Simulation summary

- monoclinic ZrO2 (P21/c), Ba on Zr's site, net spin 1 μB at charge +1 and 0 μB at charge 0: r2SCAN (remark: the same atoms are lower as another defect; the host also self-traps holes; from an extrapolated curve; such barriers missed their lab check, and real ones can be far lower) classical hole capture barrier at charge 0 from the configuration coordinate diagram 0.14 eV, Marcus activation energy for hole capture by the defect in charge state 0 0.18 eV